Calculated properties

crystal	space group	method	band gap by HSE06 [eV]	observed
IrTe6I3	R-3c	DFT-HSE06	1.34	-
orthorhombic Rb₂Li₂HfSe₄ (rubidium lithium hafnium selenide)	C222	DFT-HSE06	3.52	-
MgSn3Te4	I4/mmm	DFT-HSE06	0.00	-
chalcopyrite CuFeS₂	-	DFT-HSE06	1.57	band gap = 0.53 eV (chalcopyrite)